Computed values

When Cr substituting for Bi in Bi2Si3O9 in P63/m (1 in 4) is calculated with PBEsol, the substitutional energy is 0.46 eV.
When a neutral scandium-on-calcium antisite defect (Sc$_{Ca}$) in rhombohedral Al$_{2}$Au$_{4}$CaSc in R$\bar{3}$m (32-atom cell) is calculated with r²SCAN, the avg. 1NN radial relaxation around the defect (+ outward, − inward) is -0.080 Å and the max. displacement of host atoms is 0.143 Å.
When orthorhombic Cu$_{3}$S$_{5}$Sr$_{2}$ in Immm is calculated with PBEsol, the cell volume per atom is 19.7 Å^3/atom.
We ran SCAN+rVV10 on a neutral barium self-interstitial (Ba$_{i}$) in rhombohedral Ba$_{4}$O$_{6}$Pt in R$\bar{3}$c (44-atom cell, from the pure elements) (remark: doubtful: it includes the strain energy of another functional's geometry) and found that its ΔE$_{f}$ is 2.76 eV.
We ran HSEsol on a neutral Al-on-Ni antisite in TiRuNiAl in F-43m (32-atom cell) and found that its DOS near E$_{F}$ (about ±0.4 eV) is 0.512 states/eV per atom.
We ran SevenNet-0 (machine-learned potential) on the (110) surface of LiHTe in Pmc21 (11.2 Å film) and found that its surface energy per unit area is 0.17 J/m².
We ran HSE06 on the (11$\bar{2}$0) face of hexagonal InTi$_{2}$ in P6$_{3}$/mmc (7.0 Å film) and found that its work function is 4.52 eV.
Measurements on undoped LiTaO3 (R3c) find a band gap of 4.7 eV. When a germanium dopant on an oxygen site (Ge$_{O}$) in LiNbO3-type lithium tantalate (1 in 24) is calculated with HSE06, the calculated maximum gap around the Fermi energy is 3.127 eV and the calculated energy of the lowest unoccupied state relative to the highest occupied state is 1.363 eV.
We ran r²SCAN on the (010) face of monoclinic IrZnZr$_{2}$ in P2$_{1}$/m (8.6 Å film) and found that its work function is 3.94 eV.
We ran LDA on an isolated sheet of monoclinic Ga$_{5}$InSSe$_{5}$ in Cm (2 layers) and found that its harmonic mean of the directional hole effective masses is 3.726 m_e.
We ran r²SCAN on the (110) face of tetragonal ordered In$_{0.5}$Al$_{0.5}$Bi in I$\bar{4}$2d (9.3 Å film) and found that its ionisation energy is 4.44 eV.
We ran PBEsol on MgBe3Po4 in P-43m and found that its enthalpy of formation is -0.09 eV/atom.
When a slab model of the (110) surface of HfMnRhTi (about 9 Å thick, with Co for the outermost Mn) is calculated with PBEsol, the nearest-neighbor distance averaged over all atoms is 2.511 Å, the thickness t measured between outermost atomic centres is 6.814 Å and the nearest-neighbour distance from a substitution site to the rest of the slab is 2.376 Å.
When a silicon dopant on a germanium site (Si$_{Ge}$) in cubic GeHf in Fm$\bar{3}$m (1 in 16) is calculated with PBEsol, the substitutional energy is 0.09 eV.
When the (010) face of orthorhombic Al$_{6}$Co$_{5}$Cu in Cmmm (12.1 Å film) is calculated with vdW-DF2, the work function is 4.87 eV.
When a slab model of the (110) surface of Co$_{2}$Pt (about 7 Å thick ({100} on the underlying cubic axes), with Rh for the outermost Co) is calculated with PBEsol+SOC, the work function is 5.32 eV.
We ran r²SCAN on monoclinic LaLu$_{4}$N$_{6}$Y in C2 (remark: doubtful) and found that its conduction-band effective mass is 0.19 m_e.
When a neutral vacancy on the nitrogen sublattice (V$_{N}$) (next to 1 Al and 5 Sc) in tetragonal ordered Sc$_{0.8}$Al$_{0.2}$N in I4/m (30-atom cell) is calculated with SCAN, the calculated maximum gap around the Fermi energy is 0.350 eV and the calculated energy of the lowest unoccupied state relative to the highest occupied state is 0.000 eV.
We ran HSE06 on the (110) face of cubic K$_{2}$PRb in Fm$\bar{3}$m (11.2 Å film) and found that its ionisation energy is 2.55 eV.
When orthorhombic BaCu$_{2}$InS$_{2}$Se$_{2}$ in Fmm2 is calculated with N12, the enthalpy of formation is -0.65 eV/atom.
We ran optB86b-vdW on ZnTa2O6 in P42/mnm (remark: doubtful: it includes the strain energy of another functional's geometry) and found that its enthalpy of formation is -2.73 eV/atom.
We ran r²SCAN on a neutral Cl vacancy in CsAgSnCl6 in P312 (27-atom cell, from the pure elements) and found that its ΔE$_{f}$ is 2.18 eV.
We ran r2SCAN+rVV10 on the (11$\bar{2}$0) face of hexagonal MoN$_{3}$W$_{2}$ in P$\bar{6}$m2 (7.1 Å film) and found that its DOS near E$_{F}$ (about ±0.2 eV) is 0.496 states/eV per atom.
We ran r²SCAN on a niobium dopant on a germanium site (Nb$_{Ge}$) in double perovskite GeLa$_{2}$MgO$_{6}$ (1 in 4) and found that its calculated maximum gap around the Fermi energy is 3.294 eV and its calculated energy of the lowest unoccupied state relative to the highest occupied state is 0.901 eV.